According to HSE06, RbSbF₆ (rubidium hexafluoroantimonate) (Fm3̄m, #225) (in the CsSbF₆ lattice) has a calculated direct band gap of 7.814 eV.

At the MVS level, NaBiF₆ (sodium hexafluorobismuthate) (P312, #149) shows a calculated direct band gap of 4.429 eV.

At the HSE06 level, Cs2Mg2PAs (P4mm) shows a calculated direct band gap of 1.984 eV.

At the DD-r2SCANH+SOC level, O5 P1 Ta1 (P4/nmm, #129) shows a calculated direct band gap of 7.235 eV.

At the DD-RSH-CAM level, AgInAt4 (I-4) shows a calculated direct band gap of 2.787 eV.

At the M06 level, Li1 Se2 Y1 (P3̄m1, #164) shows a calculated direct band gap of 3.934 eV.

At the HISS+SOC level, Ba1 Ir1 O6 Rh1 (P312, #149) (uniaxial [0001] strain of +0.5%) (remark: doubtful) shows a calculated direct band gap of 0.511 eV.

At the HSE06 level, Al1 B1 N1 P1 (Pmc2₁, #26) (+2% (001) biaxial strain) shows a calculated direct band gap of 1.606 eV.

According to HSE06, wurtsalt ZnZrN₂ (P3m1, #156) (+3% (0001) biaxial strain) has a calculated direct band gap of 3.569 eV.

According to HSE06, Br1 Cs1 F2 (P6₃/mmc, #194) has a calculated direct band gap of 4.912 eV.

At the HSE06 level, CsKNa2Te2 (P4mm) shows a calculated direct band gap of 2.717 eV and a hole effective mass (harmonic mean over directions) of 0.976 m_0.

At the r2SCAN level, Au1 La1 Te2 (C2/m, #12) shows a calculated direct band gap of 1.089 eV.